DFT results

Cs$_{2}$AgGaCl$_{6}$ (Fm$\bar{3}$m); DFT (r2SCAN); formation energy: -1.63 eV/atom
Cd$_{3}$HgSe$_{3}$S (Amm2); hybrid DFT (HSE06); formation energy: -0.62 eV/atom
CoMoP$_{2}$ (P6$_{3}$/mmc); DFT (r2SCAN); formation energy: -0.63 eV/atom
Nb$_{3}$Co$_{2}$RuSi$_{3}$ (Amm2); mBEEF (remark: doubtful: it includes the strain energy of another functional's geometry); formation energy: -0.59 eV/atom
RuSn4 (Ccce); MS0 (remark: doubtful: it includes the strain energy of another functional's geometry); formation energy: -0.13 eV/atom
CsMnVCl6 (P312); WC (remark: doubtful: it includes the strain energy of another functional's geometry); formation energy: -1.53 eV/atom
MgHgSe$_{2}$ (Pna2$_{1}$); DFT (r2SCAN); formation energy: -0.85 eV/atom
Sb$_{2}$AsSe$_{2}$ (C2/m), 2D sheet, 1 layer thick; r²SCAN+D3(BJ); formation energy: -0.04 eV/atom
Ga$_{4}$Al$_{2}$N$_{3}$AsP$_{2}$ (R3); DFT (PBEsol); formation energy: -0.39 eV/atom
La$_{2}$Fe$_{2}$P$_{2}$N (C2/m); DFT (r2SCAN); formation energy: -1.02 eV/atom
Fr2ScAgCl6 (Fm-3m); hybrid DFT (HSE06); formation energy: -1.94 eV/atom
Zr$_{6}$CuGe$_{2}$ (P$\bar{6}$2m); PET-OMat-S (machine-learned potential); formation energy: -0.50 eV/atom
Ba6Au3SbAs2 (Immm); optB88-vdW; formation energy: -1.07 eV/atom
Sr$_{6}$Zn$_{5}$Al (Cmmm); hybrid DFT (HSE06) (remark: doubtful: it includes the strain energy of another functional's geometry); formation energy: -0.13 eV/atom
MgZn$_{2}$SSe$_{2}$ (P3m1); DFT (PBEsol); formation energy: -0.87 eV/atom
Sr$_{2}$AgAl (P2$_{1}$/m); DFT (r2SCAN); formation energy: -0.23 eV/atom
Hf$_{2}$CN$_{4}$ (P$\bar{3}$m1); DFT (PBEsol); formation energy: -1.18 eV/atom
Sc$_{3}$CoIn$_{2}$ (P4/mmm); r²SCAN+rVV10; formation energy: -0.54 eV/atom
Zn4Te3Se (R-3m); rVV10; formation energy: -0.37 eV/atom
In$_{7}$GaSe$_{8}$ (Cm), 2D sheet, 1 layer thick; rVV10; formation energy: -0.41 eV/atom
HfTa$_{2}$SnSe$_{8}$ (P2/m), 2D sheet, 1 layer thick; rVV10; formation energy: -0.65 eV/atom
HfZr$_{3}$Ni$_{4}$Ge$_{4}$ (Pm); DFT (PBEsol); formation energy: -0.85 eV/atom
Hf3ZnGa3 (C2/m); hybrid DFT (HSE06) (remark: doubtful: it includes the strain energy of another functional's geometry); formation energy: -0.51 eV/atom
W4SnS10 (Cm), sheet, 1 layer; rev-vdW-DF2 (remark: doubtful: it includes the strain energy of another functional's geometry); formation energy: -0.68 eV/atom